First-principles data

PET-OMat-S (machine-learned potential) predicts that hcp zinc (-1% [0001] uniaxial strain) has a lowest optical phonon at the zone centre (negative if imaginary) of 68.46 cm⁻¹.